Calculated properties

Compound; Symmetry; System; Method; Remark; Isotropic HFCC of ²⁹Si [MHz]; Anisotropic ²⁹Si hyperfine constant b (A∥ = a + 2b) [MHz]
3C-carborundum; F-43m; vanadium substituting for Si, 3C polytype, charge -1, spin 1, about Td symmetry, nucleus: Si with 4 C at 1.88 to 1.89 Å, 4.35 Å from the atom with the most spin, mean of 6 alike; PBEsol on HSE06 geometries; "not a gapped ground state in this method; the isotropic part lacks core polarization"; -0.39; -0.12